Calculated properties

We ran r²SCAN on the (001) surface plane of WCr2Si6 in No. 21 (12.8 Å slab) (remark: doubtful) and found that its electron work function is 4.2 eV. We ran GGA-PBEsol on the (10-10) surface plane of Ga3AlIn2N6 in No. 157 (9.9 Å slab) and found that its ionization potential is 5.5 eV. When a sheet of GeSnSTe in Amm2 (2 layers) is calculated with rev-vdW-DF2 (remark: doubtful), the ionization potential is 4.5 eV. When a substitutional Pb impurity at the In site in InAlAs2 in No. 160 (biaxial ε∥ = -1.2% in (0001) ({111} in cubic indices), 1/7 substitution) is calculated with r²SCAN (remark: doubtful: it includes the strain energy of another functional's geometry), the substitution energy is 1.7 eV. We ran GGA-PBE on the (11-20) surface plane of thallium bismuth sulfide in No. 166 (4.2 Å slab) and found that its surface energy is 0.2 J/m². We ran PW91 on the (11-20) surface plane of MoRu in No. 187 (9.6 Å slab) and found that its density of electronic states g(E) within roughly 0.2 eV on either side of the Fermi level is 1.028 states/eV per atom. When the (10-10) surface plane of wurtzite aluminum phosphide in No. 186 (13.4 Å slab) is calculated with BLYP, the electron affinity is 3.6 eV. We ran optB88-vdW on a neutral Ru vacancy (next to 5 Pt and 7 Ru) in Ru3Pt5 in No. 12 (24-atom supercell, Ru-rich conditions) (remark: doubtful: it includes the strain energy of another functional's geometry) and found that its formation enthalpy is 1.5 eV. When CSi3 in Fmm2 is calculated with GGA-PBE, the unit-cell parameter a is 3.400 Å, the cell length b is 8.892 Å and the c is 8.318 Å. When the (10-10) surface plane of CoNiSi4 in No. 166 (5.4 Å slab) is calculated with GGA-PBEsol, the average nearest-neighbour interatomic distance is 2.267 Å, the slab thickness between the outermost nuclei is 4.274 Å and the minimum atomic pair distance r_min is 2.221 Å. We ran r²SCAN on a substitutional Si impurity at the As site (site 3 of 3) in a sheet of Ge2AsP (16.7% Si-doped) (remark: doubtful) and found that its electron affinity is 4.9 eV. When AgAu in No. 123 is calculated with GGA-PBEsol, the volume is 17 Å3/atom.